Simulation summary

| compound | symmetry | system | functional | remark | result |
|---|---|---|---|---|---|
| beta-gallium oxide | C2/m, #12 | Ca$_\text{Ga}$-V$_\text{Ga}$ associate, at Ga sites with 4 O neighbors (average 1.84 Å) and 4 O neighbors (average 1.84 Å), spin moment 3 μB in the +3 charge state and 4 μB in the +2 charge state | HISS | it has rearranged away from the named sites; the same atoms are lower as another defect; the spin is unsure; one charge is never the lowest (negative U); this method missed its lab check | transition level above valence band (+3/+2) 1.05 eV; transition level below conduction band (+3/+2) 4.34 eV |
| aluminum nitride | - | B$_\text{Al}$-Hf$_\text{Al}$ associate, energetically preferred configuration in each charge state | DFT (r2SCAN) | not checked against measurements | transition level above valence band (+1/0) 4.07 eV; pressure coefficient of the transition level's height above the valence band (+1/0) 5 meV/GPa; pressure coefficient of the transition level's depth below the conduction band (+1/0) 37 meV/GPa |